First-principles data

crystal; symmetry; system; theory; remark; result
CaYIr4; F-43m, cubic; -; HSE06; -; density of states within about 0.4 eV of the Fermi level 0.599 states/eV per atom
Sr6Ag3AlSn2; C2; -1% uniaxial strain along [001]; r²SCAN; -; volume 33 Å³/atom
NbRhAl2; P4/mmm; -; rev-vdW-DF2; without LO-TO splitting; highest zone-center phonon 368 cm-1
YAlSi; P-6m2, hexagonal; -; r²SCAN; doubtful; "resistivity from phonons at 300 K (in the basal plane) 27.34 μΩ cm; resistivity from phonons at 300 K (along c) 31.40 μΩ cm; electron-phonon coupling constant λ 0.122; electrons' mean free path at 300 K 24.21 nm"
BaHOAt; C2/m, monoclinic; -; HSE03; -; "hole mass (harmonic mean over directions) 1.184 m_e; shear modulus (Hill average) 4.91 GPa; Young's modulus (Hill average) 13.45 GPa; highest zone-centre vibration of the computed cell 3804 cm⁻¹; Poisson's ratio (Hill average) 0.371; longitudinal speed of sound in a polycrystal 2.161 km/s"
Heusler TiCo2Al; Fm-3m; +1.2% biaxial strain in the (001) plane; PBEsol; -; volume 12 Å³/atom
LiSnAs; R-3m, rhombohedral; -; LDA; -; calculated band gap 0.0 eV
L12 Pt3Sn; Pm-3m; -2% biaxial strain in the (001) plane; r²SCAN; -; "density 18.20 g/cm³; mean distance to the nearest neighbour 2.789 Å; shortest distance from Pt to its first shell of neighbours 2.789 Å; longest distance from Pt to its first shell of neighbours 2.855 Å; strain normal to the (001) plane 2.547 %"
SrSiTeO6; P-6c2, hexagonal; -; r²SCAN; -; "density 4.878 g/cm³; mean distance to the nearest neighbour 1.896 Å; lattice constant a 4.948 Å; lattice constant c 10.90 Å; mean distance from the Sr site to its 6 nearest neighbours 2.530 Å"
Ti4CuAgAl6; C2/m, monoclinic; -; r²SCAN; -; volume 16 Å³/atom
BaPtSb; P-6m2, hexagonal; -; HSEsol+SOC; -; "density of states within about 0.2 eV of the Fermi level 0.573 states/eV per atom; mean Fermi velocity 5.210 10⁵ m/s"
Cd3TiRh4; P4/mmm, tetragonal; -; PBEsol; -; formation energy -0.3 eV/atom